First-principles data

## Y5Al2As in I4/mcm
r²SCAN results
g(E_F): 0.77 per eV per atom

## La2Fe17C2 in C2/m
r²SCAN results
g(E_F): 0.53 per eV per atom

## U4FeGa12 in Im-3m
r²SCAN results
g(E_F): 0.41 per eV per atom

## Ca6Mg2P in Fm-3m
r²SCAN results
g(E_F): 0.77 per eV per atom

## NbCo7 in Fm-3m
r²SCAN results
g(E_F): 0.73 per eV per atom

## FeCrSe4 in C2/m
r2SCAN+rVV10 results
g(E_F): 0.35 per eV per atom

## Rb6ScSe4 in P63mc
r2SCAN+rVV10 results
g(E_F): 0.14 per eV per atom

## A15 Cr3Ge
r²SCAN results
g(E_F): 0.61 per eV per atom

## Sc4AuIn3 in P4/mmm
r²SCAN results
g(E_F): 0.65 per eV per atom

## Ta3V2Ru in P4/mmm
r²SCAN results
g(E_F): 0.87 per eV per atom

## Mg2PdAu in P4/mmm
r²SCAN results
g(E_F): 0.30 per eV per atom

## NbPdAl2 in P4/mmm
r²SCAN results
g(E_F): 0.35 per eV per atom

## Cm2AsSe in R-3m
r2SCAN+rVV10 results
g(E_F): 0.41 per eV per atom

## Ti4CoC2 in Cmcm
r²SCAN results
g(E_F): 0.39 per eV per atom

## V5P3N in P6_3/mcm
r²SCAN results
g(E_F): 0.59 per eV per atom

## HfPd7Ge2 in I4/mmm
r²SCAN results
g(E_F): 0.21 per eV per atom

## Nb14VRu in P4/mmm
r²SCAN results
g(E_F): 1.09 per eV per atom

## La3Ni2In3 in P-62m
r²SCAN results
g(E_F): 0.74 per eV per atom

## ZrMn3Ni12 in P4/mmm
r²SCAN results
g(E_F): 0.44 per eV per atom

## CaLaNiFeO6 in Pc
r2SCAN+U results
g(E_F): 0.035 per eV per atom

## RhIrSe6 in P-1
r²SCAN results
g(E_F): 0.015 per eV per atom

## HgNi2S3 in P-3m1
r²SCAN results
g(E_F): 0.18 per eV per atom

## La2MgAg4Ga3 in P-4m2
r²SCAN results
g(E_F): 0.69 per eV per atom

## Sc3Te4 in R3m
r2SCAN+rVV10 results
g(E_F): 0.34 per eV per atom